| crystal | symmetry | case | method | remark | result |
|---|---|---|---|---|---|
| monoclinic W2SeTe3 | #10 | - | HSE | doubtful: it includes the strain energy of another functional's geometry | ΔHf -0.2 eV/atom |
| cubic VCsN2 | #227 | Zr-on-vanadium substitution (Zr_{V}), 1/8 substitution | GGA-PBEsol | doubtful | total magnetization of the cell 0.097 Bohr magnetons; maximum site-projected spin moment 0.005 Bohr magnetons |
| In5AlSb6 | P-4m2 | neutral Sb-on-In antisite (site 2 of 3), 24-atom cell, from the pure elements | GGA-PBEsol | - | E_form 1.4 eV |
| orthorhombic Ni4Pt3Fe (010) surface | #71 | film thickness 5.6 Å | HSE | - | density of states N(E) averaged over approximately EF ± 0.2 eV 0.274 states/eV per atom; maximum site-projected spin moment 3.647 Bohr magnetons |
| orthorhombic Ag2CoSc3 (010) surface | #65 | film thickness 6.8 Å | HSE12s | doubtful: it includes the strain energy of another functional's geometry | surface formation energy 1.4 J/m² |
| tetragonal SnRuSc2 | #123 | - | r²SCAN+SOC | - | average electron speed at the Fermi level 5.255 10⁵ m/s |
| triclinic OsRuK2O2Cl8 | #2 | - | rev-vdW-DF2 | doubtful: it relaxed to a cell whose proportions differ from the given one's by over 8% | total magnetic moment per atom 0.1 Bohr magnetons per atom |
| Fe5Pd7 | C2/m | (100) surface, 19.8 Å film | r²SCAN+rVV10 | - | total magnetic moment per atom 1.5 Bohr magnetons per atom |